Computed values

Q: What does DFT-HSE06 give for RhZn$_{2}$Ga in P4/mmm (remark: doubtful: it includes the strain energy of another functional's geometry)?
A: The ΔE$_{f}$ is -0.42 eV per atom.

Q: What does DFT-HSE06 give for Na$_{2}$HgSiTe$_{4}$ in I$\bar{4}$2m?
A: The lowest zone-center optical phonon frequency (negative if imaginary) is 28.43 cm-1.

Q: What does DFT-HSE06 give for Ba$_{3}$Sr$_{3}$P$_{3}$I$_{2}$Cl in Cm?
A: The theoretical bandgap energy is 2.17 eV.

Task: estimate the DFT-HSE06 result for V3CrW2 in Amm2.
Answer: theoretical bandgap energy 0.00 eV

Task: estimate the DFT-PBEsol result for MoNi$_{2}$Al in P4/mmm.
Answer: elastic modulus C$_{13}$ 181.8 GPa, elastic modulus C$_{33}$ 265.6 GPa, elastic modulus C$_{44}$ 157.3 GPa, ν (Hill average) 0.299, speed of sound (longitudinal, polycrystalline) 6.510 km/s and S-wave velocity of the polycrystalline material 3.483 km/s

Q: What does PET-OMat-S (machine-learned potential) give for CaIn$_{2}$PbI$_{3}$Br$_{3}$ in P1?
A: The bulk modulus K is 14 GPa.

Task: estimate the r2SCAN+rVV10+SOC result for La$_{2}$Ni$_{2}$Sn in Immm.
Answer: near-Fermi-level density of states (DOS, window half-width ≈ 0.2 eV) 0.510 states/eV per atom

Task: estimate the vdW-DF-cx result for Mg2VTaN4 in P2/m.
Answer: total magnetic moment per atom 0.18 μB per atom

Q: What does SevenNet-l3i5 (machine-learned potential) give for 1T-PdTe$_{2}$ (under uniaxial strain of +2% in the [11$\bar{2}$0] direction, other dimensions fixed)?
A: The lowest zone-center optical phonon frequency (negative if imaginary) is 70.06 cm-1.

Task: estimate the DFT-r2SCAN result for BaMgOPo in P6$_{3}$mc.
Answer: volume 28.6 Å³ per atom

Task: estimate the DFT-HSE06 result for Li$_{2}$CuAsS$_{4}$ in I$\bar{4}$2m.
Answer: lattice parameter along the a axis 5.309 Å, mass density 2.999 g/cm^3 and mean nearest-neighbour distance 2.258 Å

Task: estimate the mBEEF result for pyrochlore Lu2Ti2O7 in Fd-3m (+1% uniaxial strain along [001], other dimensions held).
Answer: theoretical bandgap energy 3.14 eV

Task: estimate the DD-RSH-CAM result for LiZn$_{2}$AlO$_{4}$ in I$\bar{4}$2m.
Answer: theoretical bandgap energy 6.43 eV

Task: estimate the rVV10 result for LaBrI$_{2}$ in Cmcm (biaxial ε$_{∥}$ = -1.5%, (010) plane).
Answer: volume 36.7 Å³ per atom

Task: estimate the PET-OMAD-S (machine-learned potential) result for Si in P2$_{1}$/m.
Answer: mean phonon thermal conductivity κ$_{ph}$ at a temperature of 300 K 37.64 W/m-K and direction-averaged lattice contribution to the thermal conductivity at 300 K with every element isotopically pure 38.57 W/m-K
In experiments on Si (Fd-3m), the thermal conductivity is 150 W/(m K) (bulk).

Q: What does SCAN give for Na$_{2}$Rh in Fm$\bar{3}$m?
A: The total magnetic moment per atom is 0.35 μB per atom.